First-principles data

In₃PAs₂ in P3̄m1; r²SCAN (remark: doubtful); D(E) averaged from about 0.2 eV below to about 0.2 eV above E_F 0.463 states/eV per atom
WV₈ in I4/mmm; GGA-PBEsol; D(E) averaged from about 0.2 eV below to about 0.2 eV above E_F 1.496 states/eV per atom; VRH shear modulus G 50.80 GPa; Young's modulus (Voigt–Reuss–Hill average) 141.0 GPa; C11 318.6 GPa; C12 156.7 GPa; C13 152.8 GPa
PdCoB₂ in Pmc2₁, lattice fixed to that of CoNiB₂; HSE; D(E) averaged from about 0.2 eV below to about 0.2 eV above E_F 0.342 states/eV per atom
Cu₂Ti in Cmcm; GGA-PBEsol; D(E) averaged from about 0.2 eV below to about 0.2 eV above E_F 0.873 states/eV per atom; spin polarisation in the vicinity of the Fermi level 13.46 %; largest atomic spin magnetic moment 0.550 μ_B